Calculated properties

PBEsol gives Bᵢ in aluminium nitride (charge state +1) a d(B–N) to the closest N atom of 1.30 angstrom, a B–N stretching force constant for the nearest N atom of 57.1 eV/Å², a d(B–Al) to the closest Al atom of 1.98 angstrom, a B–Al stretching force constant for the nearest Al atom of 14.4 eV/Å², a 2nd to 4th shortest B–Al interatomic distance of 2.41 angstrom and a B–Al stretching force constant for the 2nd to 4th nearest Al atoms of 3.3 eV/Å². r2SCAN predicts that Bᵢ in β-trisilicon tetranitride (charge state +1) has a d(B–N) for the 4th nearest N atom of 2.44 angstrom, a B–N stretching force constant for the 4th nearest N atom of -2.4 eV/Å², a d(B–N) for the 5th nearest N atom of 2.49 angstrom and a B–N stretching force constant for the 5th nearest N atom of -2.8 eV/Å².